formula; space group; functional; result
MgAl2TeSe3; P1; r2SCAN+rVV10; "Al 3p electron count per atom (filled states) 1.7; Te 5s electron count per atom (filled states) 1.7; occupied Te 5s band center relative to the valence band maximum -10.30 eV; Te 5p electron count per atom (filled states) 4.6; occupied Te 5p band center relative to the valence band maximum -1.57 eV; Se 4p electron count per atom (filled states) 4.8"
La2CuGa3Al4; P-4m2; DFT (r2SCAN); "Ga 4s electron count per atom (filled states) 1.0; occupied Ga 4s band center relative to the Fermi level -7.34 eV; Ga 4p electron count per atom (filled states) 2.3; occupied Ga 4p band center relative to the Fermi level -3.35 eV; Al 3p electron count per atom (filled states) 2.0; occupied Al 3p band center relative to the Fermi level -3.59 eV"
Nb2PtSn; P4/mmm; DFT (r2SCAN); "Sn 5p electron count per atom (filled states) 2.8; occupied Sn 5p band center relative to the Fermi level -3.95 eV"
La-Mg-Ag compound LaMg4Ag2; P4_2/mnm; DFT (r2SCAN); "La 5d electron count per atom (filled states) 2.6; occupied La 5d band center relative to the Fermi level -1.62 eV; La 4f electron count per atom (filled states) 0.1; occupied La 4f band center relative to the Fermi level -1.37 eV; Ag 4d electron count per atom (filled states) 9.8; occupied Ag 4d band center relative to the Fermi level -5.33 eV"